Calculated properties

Crystal & Space group & Case & Method & Remark & Result & measured \\
\hline
hexagonal WSTe & P-6m2 & arsenic incorporated on the sulfur sublattice, 1 in every 8 substituted & rev-vdW-DF2 & - & substitution energy 1.50 eV & - \\
titanium(IV) oxide (TiO2) & - & (110) film, roughly 13 Å in thickness, outermost O sites occupied by Se & DFT-LDA & - & WF 5.69 eV & - \\
rhombohedral CdZnTe2 & R3m & - & DFT (PBE) & - & average volume per atom 32.9 Å^3/atom & - \\
Li4NiPdAs4 & C2/m & - & DFT (PBEsol) & - & shortest interatomic distance 2.374 Å & - \\
orthorhombic InGa4As5 & Imm2 & - & DFT (PBE) & - & average volume per atom 24.9 Å^3/atom & - \\
cubic RhSn & P213 & (001) facet, thickness t = 10.2 Å & MACE-MPA-0 (machine-learned potential) & - & E_surf 0.92 J/m² & - \\
tetragonal Y2BiO2 & I4/mmm & (101) facet, thickness t = 7.4 Å & DFT (PBEsol) & - & WF 2.77 eV & - \\
monoclinic LaY5Nb2O14 & C2/m & - & DFT-LDA & - & average volume per atom 12.6 Å^3/atom & - \\
rhombohedral BiSbSeTe2 & R3m & - & PET-MAD-S 1.6+D3(BJ) (machine-learned potential) & - & average volume per atom 31.7 Å^3/atom & - \\
cubic Li3TlTe3 & Pm-3m & tin incorporated on the thallium sublattice, 1 in every 4 substituted & DFT (PBEsol) & doubtful & substitution energy -0.89 eV & - \\
rhombohedral Ga2Al3As4Sb & R3m & - & DFT (r2SCAN) & doubtful: it includes the strain energy of another functional's geometry & E_f -0.47 eV/atom & - \\
trigonal Ge3C & P3m1 & indium incorporated on the germanium sublattice (next to 4 Ge), 1 in every 27 substituted & DFT (PBEsol) & - & DOS within ~0.4 eV of E_F 0.229 states/eV per atom & - \\
rhombohedral tetraaluminium tricarbide & - & nitrogen incorporated on the carbon sublattice (5-fold site), 1-in-12 doping, with +1.5% equibiaxial strain parallel to (0001) & DFT-LDA & - & computed largest E_g near the Fermi energy 1.553 eV; computed energy separation between the highest filled and lowest empty states 0.000 eV & undoped Al4C3 (R-3m): band gap = 3.0 eV (approximate value) \\
W3MoSi8 & P2/m & As substituting for Si (site 1 of 4), 12.5% As & DFT (r2SCAN) & - & DOS within ~0.4 eV of E_F 0.197 states/eV per atom & - \\
trigonal cadmium(II) telluride (CdTe) & P3m1 & - & HSE06@PBE & - & computed largest E_g near the Fermi energy 1.569 eV; computed energy separation between the highest filled and lowest empty states 1.569 eV & CdTe (F-43m): band gap = 1.45 eV (bulk) \\
MgH2O2 & - & Cd substituting for Mg in a sheet, 1 in 7 & WC & - & electron affinity (EA) 1.21 eV & - \\